Crystal  Case  Theory  Remark  Reaction energy to the adsorbed products, relative to the separated reactants [eV]
amorphous HfO2 with 6.7 OH per nm²  reaction Hf(NEtMe)4 → HfC12H32N4(H)* (in which the surface's O-H bond parts, with what it took from the surface in brackets; Hf(NEtMe)4 = tetrakis(ethylmethylamido)hafnium) at a full inhibitor layer of bis(dimethylamino)dimethylsilane (bound by SiMe2(NMe2)2 + H* → SiC4H12N* + C2H7N; 1.7 per nm²), less one molecule per cell,, 1.19 nm² cell  r2SCAN+rVV10  not checked against measurements; a product has no bond to the surface, and might desorb; one patch of a glass that a learned potential made  -1.53